Calculated properties

Crystal & Symmetry & System & Theory & Remark & Result \\
\hline
baddeleyite-type hafnium oxide & - & Sc dopant on a Hf site complexed with a F dopant on an O site, lowest-energy configuration for each charge state & HSEsol & the supercell may bias an open shell's anisotropy; not checked against measurements & lowest principal elastic dipole moment at charge -1 and EF = Ev (positive sign: defect expands the lattice) -1.4 eV; intermediate principal value of the elastic dipole tensor (positive = expansive) for charge state -1, Fermi level at the VBM 1.1 eV; largest principal value of the elastic dipole tensor in charge state -1 with the Fermi level at the VBM (positive for lattice expansion) 8.5 eV \\
bixbyite indium oxide & Ia-3 & In vacancy complexed with a Ga dopant on an In site, lowest-energy configuration for each charge state & r²SCAN & not checked against measurements & lowest principal elastic dipole moment at charge -1 and EF = Ev (positive sign: defect expands the lattice) -15.5 eV; intermediate principal value of the elastic dipole tensor (positive = expansive) for charge state -1, Fermi level at the VBM -7.6 eV; largest principal value of the elastic dipole tensor in charge state -1 with the Fermi level at the VBM (positive for lattice expansion) -4.8 eV \\
4H-silicon carbide & P6_3mc & Si-on-C antisite defect complexed with a Ga dopant on a Si site, lowest-energy configuration for each charge state & DD-r²SCAN & not checked against measurements & lowest principal elastic dipole moment at charge 0 (positive sign: defect expands the lattice) 18.7 eV; P2 (q = 0), elastic dipole tensor eigenvalue with P1 ≤ P2 ≤ P3 (positive for expansion) 29.8 eV; highest principal component of the elastic dipole tensor, P_max (charge state 0, positive for expansion of the host) 30.9 eV \\
cuprite cuprous oxide & - & O vacancy complexed with a Zn dopant on a Cu site, lowest-energy configuration for each charge state & r²SCAN & not checked against measurements & lowest principal elastic dipole moment at charge -1 and EF = Ev (positive sign: defect expands the lattice) -11.8 eV; intermediate principal value of the elastic dipole tensor (positive = expansive) for charge state -1, Fermi level at the VBM -11.0 eV; largest principal value of the elastic dipole tensor in charge state -1 with the Fermi level at the VBM (positive for lattice expansion) -10.7 eV \\
beta-gallium oxide & - & Ti dopant on a Ga site complexed with a Be dopant on a Ga site, lowest-energy configuration for each charge state & HSE06 & the supercell may bias an open shell's anisotropy; not checked against measurements & lowest principal elastic dipole moment at charge +1 and EF = Ev (positive sign: defect expands the lattice) -7.7 eV; intermediate principal value of the elastic dipole tensor (positive = expansive) for charge state +1, Fermi level at the VBM -7.3 eV; largest principal value of the elastic dipole tensor in charge state +1 with the Fermi level at the VBM (positive for lattice expansion) -3.3 eV \\
rutile germanium dioxide & P4_2/mnm & Ag interstitial defect, at the energy minimum of the migration path & GGA-PBEsol & a rival form or path lies close; not checked against measurements & lowest principal elastic dipole moment at charge +1 and EF = Ev (positive sign: defect expands the lattice) 17.5 eV; intermediate principal value of the elastic dipole tensor (positive = expansive) for charge state +1, Fermi level at the VBM 30.1 eV; largest principal value of the elastic dipole tensor in charge state +1 with the Fermi level at the VBM (positive for lattice expansion) 30.1 eV \\
CuAu-I ordered InGaAs2 & P-4m2 & Zn dopant on a Ga site complexed with a S dopant on an As site, ordered alloy, lowest-energy configuration for each charge state & HSE06 & not checked against measurements & lowest principal elastic dipole moment at charge 0 (positive sign: defect expands the lattice) -2.2 eV; P2 (q = 0), elastic dipole tensor eigenvalue with P1 ≤ P2 ≤ P3 (positive for expansion) -1.9 eV; highest principal component of the elastic dipole tensor, P_max (charge state 0, positive for expansion of the host) -1.0 eV \\
BN & F-43m & Mg on B's site next to interstitial H, in its lowest form at each charge & r²SCAN & not checked against measurements & lowest principal elastic dipole moment at charge 0 (positive sign: defect expands the lattice) 26.2 eV; P2 (q = 0), elastic dipole tensor eigenvalue with P1 ≤ P2 ≤ P3 (positive for expansion) 32.2 eV; highest principal component of the elastic dipole tensor, P_max (charge state 0, positive for expansion of the host) 32.2 eV \\
cubic gallium phosphide & - & Si dopant on a Ga site complexed with a N dopant on a P site, lowest-energy configuration for each charge state & r²SCAN & not checked against measurements & lowest principal elastic dipole moment at charge 0 (positive sign: defect expands the lattice) -12.9 eV; P2 (q = 0), elastic dipole tensor eigenvalue with P1 ≤ P2 ≤ P3 (positive for expansion) -12.6 eV; highest principal component of the elastic dipole tensor, P_max (charge state 0, positive for expansion of the host) -12.6 eV \\
hexagonal lanthanum oxide & P-3m1 & H interstitial defect complexed with a Sr dopant on a La site, lowest-energy configuration for each charge state & HSE06 & not checked against measurements & lowest principal elastic dipole moment at charge 0 (positive sign: defect expands the lattice) 1.7 eV; P2 (q = 0), elastic dipole tensor eigenvalue with P1 ≤ P2 ≤ P3 (positive for expansion) 5.4 eV; highest principal component of the elastic dipole tensor, P_max (charge state 0, positive for expansion of the host) 9.5 eV \\
diamond cubic Si & Fd-3m & Au on Si's site next to a vacancy of Si, in its lowest form at each charge & r²SCAN & - & lowest principal elastic dipole moment at charge -1 and EF = Ev (positive sign: defect expands the lattice) -31.0 eV; intermediate principal value of the elastic dipole tensor (positive = expansive) for charge state -1, Fermi level at the VBM -13.3 eV; largest principal value of the elastic dipole tensor in charge state -1 with the Fermi level at the VBM (positive for lattice expansion) -13.3 eV \\
wurtzite AlN & P63mc & S on N's site next to Ti on Al's site, in its lowest form at each charge & DD-r²SCAN & not checked against measurements & lowest principal elastic dipole moment at charge 0 (positive sign: defect expands the lattice) 19.8 eV; P2 (q = 0), elastic dipole tensor eigenvalue with P1 ≤ P2 ≤ P3 (positive for expansion) 26.7 eV; highest principal component of the elastic dipole tensor, P_max (charge state 0, positive for expansion of the host) 26.7 eV \\
cubic boron arsenide & F-43m & Br interstitial defect, at the energy minimum of the migration path & HSE06 & a rival form or path lies close; not checked against measurements & lowest principal elastic dipole moment at charge -1 and EF = Ev (positive sign: defect expands the lattice) 9.5 eV; intermediate principal value of the elastic dipole tensor (positive = expansive) for charge state -1, Fermi level at the VBM 10.7 eV; largest principal value of the elastic dipole tensor in charge state -1 with the Fermi level at the VBM (positive for lattice expansion) 54.0 eV \\
theta-alumina & C2/m & O vacancy complexed with a Cl dopant on an O site, at the energy minimum of the migration path & DD-r²SCAN & a rival form or path lies close; not checked against measurements & lowest principal elastic dipole moment at charge +1 and EF = Ev (positive sign: defect expands the lattice) 5.0 eV; intermediate principal value of the elastic dipole tensor (positive = expansive) for charge state +1, Fermi level at the VBM 7.2 eV; largest principal value of the elastic dipole tensor in charge state +1 with the Fermi level at the VBM (positive for lattice expansion) 16.6 eV \\
HZO & Pc & Y dopant on a Zr site complexed with a La dopant on a Zr site, ordered alloy, lowest-energy configuration for each charge state & HSE06 & not checked against measurements & lowest principal elastic dipole moment at charge 0 (positive sign: defect expands the lattice) 14.1 eV; P2 (q = 0), elastic dipole tensor eigenvalue with P1 ≤ P2 ≤ P3 (positive for expansion) 30.8 eV; highest principal component of the elastic dipole tensor, P_max (charge state 0, positive for expansion of the host) 36.8 eV \\
magnesium oxide & Fm-3m & Ti dopant on a Mg site complexed with a B dopant on a Mg site, lowest-energy configuration for each charge state & HSE06 & the supercell may bias an open shell's anisotropy; not checked against measurements & lowest principal elastic dipole moment at charge +1 and EF = Ev (positive sign: defect expands the lattice) 3.6 eV; intermediate principal value of the elastic dipole tensor (positive = expansive) for charge state +1, Fermi level at the VBM 7.2 eV; largest principal value of the elastic dipole tensor in charge state +1 with the Fermi level at the VBM (positive for lattice expansion) 10.3 eV \\